{"formula": "trigonal SnTiSi2O8", "sg": "P3m1", "xc": "rigid-ion Morse (force field)", "remark": "doubtful: the cell and its end members may not have kept one structure", "mixing energy relative to TiSi3O8 and TiSn3O8 in the P3m1 structure [meV atom⁻¹]": 0.283}